an O vacancy holding one H in amorphous In-Sb oxide (In:Sb = 5:1), mean over sites, Fermi level at the conduction band minimum, against ½O2 and ½H2 by r2SCAN (remark: a learned potential made the glass; not checked against measurements) -> defect formation energy, q = +1 2.63 eV
clean Al(111) surface, Ta atom (bonded to 5 Cl, and to 4 Al of the surface) of intact adsorbed TaCl5, surface concentration Γ = 0.91 nm⁻² by r²SCAN+rVV10 -> min. Ta-Cl bond distance 2.37 Å, longest Ta-Cl bond distance 2.50 Å, shortest Ta–Al bond length to the surface 2.74 Å, longest Ta–Al bond length to the surface 3.13 Å, vertical distance above the highest heavy atom of the adsorbate-free surface 2.4 Å
F loss from MoF6* to give MoF5* and F* on the Si-terminated (112) facet of tetragonal-phase MoSi2 already covered by 14.5 F adatoms per nm², supercell area of 1.24 nm² by r²SCAN+rVV10//rev-vdW-DF2 (remark: the same calculation in rev-vdW-DF2 missed its lab check on clean surfaces' barriers; the surface itself rearranges; the layer rearranges into a lower form than its reference; it may split as it lands; the layer has a lower arrangement that the search missed; counts from the reactant's rearranged layer; the top may be too high, as its layer is in a higher form than the reactant's; may include a further rebuilding of the surface; no saddle was found on the path; the top lies below the separated reactants or products) -> peak energy of the proposed reaction pathway with respect to the adsorbed reactant -0.33 eV
the gas-phase protolysis Rh(CH3O)2Cl + CH3OH → Rh(CH3O)3 + HCl by CCSD(T)//ωB97X-D3(BJ) (remark: the same calculation in ωB97M-V missed its lab check on transition metals' reaction enthalpies) -> enthalpy of reaction at 298 K 49.4 kJ mol⁻¹
inverse spinel Zn2SnO4 (P4_122), palladium in an interstitial position (Pd(i)) by G0W0 from r²SCAN + r²SCAN relaxation energies (remark: a lower state may be missing; less sure for a partly filled d or f shell; the host's gap may be too narrow; not converged with the cell's size; not checked against measurements) -> E(+/0) - E_VBM 2.83 eV
an O vacancy near the interface of amorphous SiO2 on monolayer MoS2, 3.2 Å into the amorphous SiO2 from interface 1, total charge 0, reaction: Si-Si + H2O → Si-OH + H-Si by r²SCAN+rVV10 (remark: one path at one site in one model; an end point may not be fully relaxed; may include a change elsewhere in the stack; the reactants have a lower arrangement; not checked against measurements) -> Ea,fwd 1.04 eV, reaction energy, ΔE -1.41 eV
protonolysis reaction MoI4(g) + N2H4(g) → Mo(NH2NH)I3(g) + HI(g) by r²SCAN-D4//ωB97X-D3(BJ) (remark: the same calculation in ωB97M-V missed its lab check on activation energies; the saddle lies below the separated products) -> enthalpy of activation at 298 K (triplet pathway, from separated reactants) -23.3 kJ mol⁻¹
InN(000-1) with adsorbed H, reaction Mg(C5H5)2(g) + H* → MgC5H5* + C5H6(g) (exchange with a surface group; the molecule's C atom bonds to the surface group's H atom, and the rest of the molecule stays on the surface) at a surface N atom, fractional H surface coverage 0.75, slab supercell with 1.30 nm² surface area per side by r²SCAN+rVV10 -> zero-point vibrational contribution to ΔE_ads in the pre-reaction state -0.01 eV, difference in zero-point energy between the separated products and the separated reactants (products minus reactants) -0.05 eV
amorphous oxide with a metal composition of In:Ga:Zn = 1:2:1, Ga atom (bonded to 5 O; to 4 O without the defect; 3.10 Å from the defect) at interstitial H (charge -1; as a hydroxyl; nearest metals In at 2.7 Å, In at 2.9 Å, Ga at 3.1 Å, Ga at 3.2 Å and In at 3.2 Å) by r2SCAN (remark: not checked against measurements; a learned potential made the glass; metals trap two of the electrons, and in HSE06 such forms are almost never as stable as charge +1; includes a lasting rearrangement of the glass; without the cell's charged background, about 0.2 eV higher per unit of positive charge; with the core hole its sign may differ) -> initial-state contribution to the Ga 1s binding energy shift from the average over Ga atoms in the defect-free film -0.07 eV, Ga 1s binding energy shift in the initial-state approximation, relative to the same atom without the defect -0.33 eV
pseudomorphic Al0.25Ga0.75N on GaN(0001), N atom (bonded to 3 Ga at 1.91 to 1.95 Å and 1 Al at 1.92 Å; 2.3 Å from the defect's centre; 6.1 Å into the Al0.25Ga0.75N from the interface at the Ga face (0001) of GaN) at interstitial H (charge -1; 4.8 Å into the Al0.25Ga0.75N from the interface at the Ga face (0001) of GaN) in a stack by PBEsol ΔSCF on HSE06 geometries (remark: atoms' shifts narrowly missed their lab check; one small model of the interface; the alloy is an ordered stand-in) -> N 1s BE shift vs. the same atom without the defect -0.50 eV, N 1s core-level shift in the initial-state approximation, with respect to the same atom in the absence of the defect -0.46 eV, core-hole screening contribution to the N 1s shift with respect to the same atom in the absence of the defect -0.04 eV
gaseous MnCl(CO)3, name: tricarbonylchloromanganese by binary-encounter-Bethe (BEB) theory on G0W0 levels//ωB97X-D3(BJ) (remark: not checked against measurements) -> total cross section for ionization by electron impact at 70 eV 15.2 Å², total cross section for ionization by electron impact at 100 eV 15.6 Å², total cross section for ionization by electron impact at 200 eV 13.4 Å², total cross section for ionization by electron impact at 500 eV 8.43 Å², total cross section for ionization by electron impact at 1000 eV 5.27 Å²
W-for-Si substitution near the SiO2/Si3N4 interface, interface 2, depth 1.2 Å into a-SiO2, CN(N) = 1, CN(O) = 3 by HISS (remark: one site in one model; a metastable level in HSE06; includes a wider rearrangement of the stack; not converged with the cell's size; the same calculation in HSE06 missed its lab check) -> trap energy ET − EV for the -1/-2 transition, with respect to the a-Si3N4 valence band 4.23 eV
bare GaAs(110), N atom (in C2H6N; bonded to 2 C, and to Ga of the surface) of the adsorbed product of the step Ti(NMe2)4 → Ti(NMe2)3* + NMe2*, coverage 0.74 per nm² by PBEsol ΔSCF on r²SCAN+rVV10 geometries (remark: not checked against measurements; the product may have lower forms) -> N 1s binding energy shift relative to N bonded to 2 C and Ti in gas-phase TDMAT -0.60 eV
clean GaN(10-10) surface, N atom (in C6H16NSi; bonded to 2 C and Si, and to Ga of the surface) of reacted SiH3(NiPr2) (split into C6H16NSi (on Ga and N) and H (on Ga)), surface concentration Γ = 1.01 nm⁻² by r²SCAN ΔSCF on r²SCAN+rVV10 geometries (remark: its lab check passed, but had no case like this; other products may be lower) -> EB(N 1s) (adsorbate-free surface E_vac = 0, calibrated to one experimental line) 404.39 eV, N 1s chemical shift referenced to the substrate's own N 1s line 2.60 eV, initial-state N 1s chemical shift referenced to the substrate signal 1.90 eV, N 1s final-state shift vs. the substrate line 0.70 eV
Si2Cl6* → SiCl2SiCl3* + Cl* elementary reaction on Si-terminated CoSi2 ((111) facet) with 2.7 ethylcyclopentadienyl groups per nm² preadsorbed, supercell area of 1.49 nm² by harmonic transition-state theory on r²SCAN+rVV10//rev-vdW-DF2 (remark: the same calculation in rev-vdW-DF2 missed its lab check on clean surfaces' barriers; the barrier may be too high, as the path starts above the reactants' lowest state; the layer rearranges into a higher form than its reference, and a lower one may exist; the barrier may be too low, as DFT didn't follow the whole path; may be too fast, as any rise to the separated fragments isn't counted) -> log10(kf/s⁻¹) at 200 °C -8.8, log10(kf/s⁻¹) at 300 °C -4.9, log10(kf/s⁻¹) at 400 °C -2.2, base-10 logarithm of the reaction probability per incident gas molecule at 300 °C, if not blocked by the layer -18.3
gaseous dioxane, name: 1,4-dioxane by binary-encounter-Bethe (BEB) theory on G0W0 levels//ωB97X-D3(BJ) (remark: this method missed its lab check) -> σ_max (total electron-impact ionization) 14.0 Å²
the aqueous cleavage of the Ge-O bond of GeF3-OSi(OH)3 (a cluster model of a silicate of Ge) by acid hydrolysis with H3O⁺, 3 further explicit waters, etchant at 1 mol/L, associative path by ωB97M-V/C-PCM//B3LYP-D4 (remark: this method missed its lab check) -> overall free-energy barrier ΔG‡ (25 °C, largest climb from the reactants or any earlier minimum) 51.1 kJ mol⁻¹, log10 of the reaction rate per bond in 1/s from the Eyring equation at 25 °C with 1 M etchant 3.8
intergranular diffusion of Li along the Σ5 (310)[001] symmetrical tilt boundary in fcc Rh by r2SCAN (remark: this method missed its lab check) -> E_seg relative to the most stable bulk Rh site (negative = bound) -0.30 eV
substitutional Cl on the O site in amorphous Ga-Zn-O (Ga:Zn = 1:2), on O site, pre-defect bond distances 1.89 Å to Ga and 1.96/2.01/2.02 Å to Zn by HISS (remark: a learned potential made the glass; not checked against measurements; one site in one model) -> Fermi level, counted upwards from the conduction band minimum, at which the ion takes two electrons and parts into a neutral O vacancy and a distant ion (charge +1) -0.01 eV
C (Fd-3m), lithium in an interstitial position (Li(i)), uncharged, spin moment 1 μB per defect, 1e20 defects per cm³ by PBEsol (partly with r²SCAN force constants) + T-matrix and Boltzmann transport (remark: the same calculation in r2SCAN missed its lab check; leaves out scattering by the defect's spin or reorientation; from a small supercell, whose images affect the defect strongly) -> lattice thermal conductivity at 300 K with defect scattering from force-constant changes only (defect mass neglected) 1040 W m⁻¹ K⁻¹
silanol-terminated alpha-cristobalite SiO2 (101) surface, 4.9 OH nm⁻², all single silanols, etch step (*O)3SiF + HF(g) + NH3(g) → (*O)2SiF2 + *OH + NH3(g) (HF breaking the Si-O back bond, with NH3 as the proton's relay), 1.63 nm² supercell by r²SCAN+rVV10 (remark: not checked against measurements; a better way to the gas may need less) -> reaction energy of the product desorption step 0.67 eV
non-crystalline In-Zn oxide of metal composition In:Zn = 5:1, hydroxyl's H at interstitial H (charge -1; with two electrons trapped on metals) by HSE06 on r²SCAN geometries (remark: such values missed their lab check, which had only other elements; a learned potential made the glass; most sites may ionize in a larger cell; some sites aren't minima in HSE06; most sites include a lasting rearrangement of the glass; most sites are probably less stable than at charge +1) -> mean abs(C_Q) for ²H over 29 sites 0.215 MHz, unsigned quadrupolar coupling C_Q of the ²H nucleus, lowest value among 29 sites 0.103 MHz, maximum magnitude of the ²H quadrupolar coupling constant C_Q over 29 sites 0.285 MHz, 1σ spread in the magnitude of C_Q(²H) across 29 sites 0.053 MHz, ²H quadrupole coupling e²qQ/h (C_Q), average magnitude over the 7 sites with the H-bearing O bonded to 2 In and 1 Zn 0.203 MHz, size of the quadrupole coupling C_Q of ²H, mean over the 12 sites where its O is bonded to 3 In 0.228 MHz
non-crystalline In-Zn oxide of metal composition In:Zn = 1:5, O atom (bonded to 4 Zn at 1.84 to 2.21 Å), pristine, quenched model 6 by r²SCAN with semicore states (remark: such values missed their lab check; a learned potential made the glass) -> NQCC C_Q for ¹⁷O 2.94 MHz
amorphous Al2O3 between TiN(001) electrodes with 5.2 more O per nm², O atom (bonded to 3 Al at 1.87 to 1.93 Å and 1 Ti at 2.20 Å; bonded to the added Al; 2.1 Å into the amorphous Al2O3 from the electrode's outer plane) at Al on N's site (2.1 Å into the amorphous Al2O3 from the electrode's outer plane) in a stack by PBEsol ΔSCF on r²SCAN geometries (remark: atoms' shifts narrowly missed their lab check; one small model of the interface; the stack has a lower, rebuilt form; includes a wider rearrangement of the stack; atoms move off their sites) -> O 1s BE shift vs. the same atom without the defect 2.21 eV, O 1s core-level shift in the initial-state approximation, with respect to the same atom in the absence of the defect 2.63 eV, core-hole screening contribution to the O 1s shift with respect to the same atom in the absence of the defect -0.42 eV
ZrC (Fm-3m), Zn migration by the vacancy mechanism, on C's site, paired with a vacancy of C by RPBE on r²SCAN geometries (remark: the same calculation in r2SCAN missed its lab check) -> activation energy of diffusion at a fixed vacancy concentration 2.91 eV
baddeleyite (ZrO2), titanium-for-zirconium substitution paired with a nitrogen-for-oxygen substitution (TiZr–NO), charge +3, on the O site with 3 Zr at 2.05 to 2.16 Å, atom: N with 2 O at 1.44 to 1.46 Å, 1 Ti at 1.99 Å and 2 Zr at 2.49 to 2.84 Å, part of the defect by r²SCAN ΔSCF (remark: such values missed their lab check) -> N 1s BE shift referenced to the nitrogen-on-oxygen defect with charge -1 6.40 eV, N 1s BE shift due to initial-state effects, relative to the N-on-O defect at q = -1 5.82 eV, final-state component of the N 1s CLS (vs. N_O with q = -1) 0.58 eV
isolated Zr adatom at the B-type step (triangular microfacet) on Ir(111) by PBEsol (remark: the same calculation in r2SCAN+rVV10 missed its lab check on metal adatoms) -> ΔE_ads at the bottom of the step, from the free atom (negative for exothermic adsorption) -9.373 eV
the reaction NiCl2* + H* → NiCl* + HCl* on Al/Ni-terminated NiAl(110) precovered with 12.8 H per nm², 0.94 nm² cell by harmonic transition-state theory on r²SCAN+rVV10//rev-vdW-DF2 (remark: the same calculation in rev-vdW-DF2 missed its lab check on clean surfaces' barriers; the layer rearranges into a higher form than its reference, and a lower one may exist) -> log10 of the forward rate constant in site⁻¹ s⁻¹ at 200 °C and unit coverages 2.0, log10 of the forward rate constant in site⁻¹ s⁻¹ at 300 °C and unit coverages 4.3, log10 of the forward rate constant in site⁻¹ s⁻¹ at 400 °C and unit coverages 5.8, common logarithm of the rate constant of the back reaction in s⁻¹ per site, at 300 °C and unit coverages 10.0
amorphous In-Ga-Zn oxide (In:Ga:Zn = 1:3:2), O atom (bonded to 3 Ga; 2.83 Å from the defect) at an O vacancy holding one H (charge +1; as H on metal; the missing O was bonded to 3 Ga; nearest metals Ga at 1.8 Å, Ga at 1.8 Å, Ga at 3.3 Å, Ga at 3.4 Å and Ga at 3.4 Å) by r2SCAN (remark: such values missed their lab check; a learned potential made the glass) -> NQCC C_Q for ¹⁷O 6.62 MHz, ηQ 0.08
non-crystalline In-Ga oxide of metal composition In:Ga = 2:1, O atom (bonded to 2 In and 1 Ga; 3.28 Å from the defect) at an O vacancy (charge 0; the missing O was bonded to 1 In and 2 Ga; nearest metals In at 1.5 Å, Ga at 1.9 Å, In at 3.2 Å, Ga at 3.2 Å and Ga at 3.4 Å) by LAK on r²SCAN geometries (remark: such values missed their lab check; a learned potential made the glass; includes a lasting rearrangement of the glass) -> NQCC C_Q for ¹⁷O 4.90 MHz
HfZrO4 (Pc), hydrogen in an interstitial position paired with a tantalum-for-hafnium substitution (H(i)–Ta(Hf)), M_tot = 1 μ_B at q = -1, M_tot = 0 μ_B at q = -2, metastable state at q = -1 by DD-r²SCAN (remark: a lower electronic state was found; the host also self-traps holes; such values missed their lab check) -> Eem^vert (h⁺ capture, initial q = -2) 3.95 eV
Al_3/m-HfO2(-111) with 2.3 terminal OH/nm² and 2.3 bridging OH/nm², unreacted with the surface by rev-vdW-DF2 (remark: the same calculation in r2SCAN+rVV10 missed its lab check; rests on an intact structure that is metastable against reacting with the surface) -> E(heaped or upright) − E(flat-lying) 0.13 eV